vdW-DF3-opt2 run on Bi2CaMg2 (P-3m1, no. 164), +1.5% biaxial strain in the (0001) plane, other dimensions held finished: energy relative to the unstrained cell = 3.867 meV/atom, mean in-plane stress, positive in tension = 1.365 GPa